Computed values

When Sc3Pt2Ag3 [P-62m] is calculated with r²SCAN, the bulk modulus is 105 GPa. When La4InGa [C2/m] is calculated with r²SCAN, the bulk modulus is 38 GPa. When Ca3Bi5 [I-4m2] is calculated with r2SCAN+rVV10, the bulk modulus is 43 GPa. When C18H18Cl2F4N2Pd [P-1] is calculated with r2SCAN+rVV10, the bulk modulus is 13 GPa.